compound	case	theory	remark	total energy difference with respect to the polar Pca2_1 polymorph [meV per formula unit]
non-polar orthorhombic (Pbcn) Hf0.5Zr0.5O2 with Sc on 6.25% of the cation sites, compensating vacancies on 1.56% of the O sites and uncompensated vacancies on 1.56% of the O sites	cell and ions relaxed to zero stress, single Hf15Zr15Sc2O62 SQS cell	PBEsol	not checked against measurements; an electronic state is unsure	114.5